DFT results

We ran DFT (PBEsol) on the (001) face of MgFe₂O₃ (space group I4/mmm, No. 139) (19.3 Å thin film) and found that its DOS within ~0.2 eV of EF is 0.449 states/eV per atom, its spin polarization around the Fermi energy is -90.54 % and its highest spin moment of any atom is 3.364 μB.

When the (100) face of TiWO₅ (space group Pmn2₁, No. 31) (9.4 Å thin film) is calculated with DFT (r2SCAN), the surface energy per unit area is 0.85 J/m^2.

When HfSSe (space group P3m1) is calculated with DFT (LDA), the calculated minimum direct band gap is 1.424 eV.

We ran DFT (PBE) on K₆InAs₃ (space group P2₁/m, No. 11) and found that its average bond length from K to its 11 closest atoms is 3.728 Å.

We ran mBJ on the Zn_In defect in cubic cesium silver indium chloride (site fraction 1/4) (remark: doubtful) and found that its net spin magnetic moment per cell is 0.498 μB and its highest spin moment of any atom is 0.107 μB.

When the (112̄0) face of ordered CdSe₀.₅Te₀.₅ (space group P3m1, No. 156) (4.5 Å thin film) is calculated with optB88-vdW, the calculated minimum direct band gap is 2.155 eV.

When Mg14SiGeN12 (space group I222) is calculated with PET-OMAD-S (machine-learned potential), the G_VRH is 78.64 GPa, the E_Hill is 193.3 GPa, the highest phonon frequency at q = 0 for the cell used in the calculation is 820.0 1/cm and the ΔH_mix relative to Mg₇SiN₆ (Ibam) and Mg₇GeN₆ (Ibam) is 1.696 meV/atom.

When a sheet of BSb is calculated with PW91, the E_vac − E_CBM is 4.03 eV.